Task: estimate the r2SCAN-L result for CsSiN (P4/nmm).
Answer: harmonic mean of the directional hole effective masses 2.278 m₀

Q: What does PBEsol give for PbAg2GeO4 (I222) (at 8 GPa)?
A: The harmonic mean of the directional hole effective masses is 0.803 m₀.

Task: estimate the PBEsol result for SnGeO4 (Cmmm).
Answer: harmonic mean of the directional hole effective masses 1.352 m₀

Q: What does r2SCAN+D3(BJ) give for GePSe (C2/m)?
A: The harmonic mean of the directional hole effective masses is 0.574 m₀.